[PBEsol] lithium niobate (LiNbO3) (space group C2/m) (remark: doubtful: it includes the strain energy of another functional's geometry): formation energy = -2.65 eV/atom; vs observed: LiNbO3 (hexagonal, R3c): formation enthalpy -1365.2 kJ/mol (298 K)
[r2SCAN] Ba3CaF8 (space group Pm-3m): formation energy = -4.18 eV/atom
[r2SCAN] titanium trichloride (TiCl3), 2D sheet: formation energy = -1.89 eV/atom
[PET-OMat-S (machine-learned potential)] CuAu-ordered InGaSb2: formation energy = -0.11 eV/atom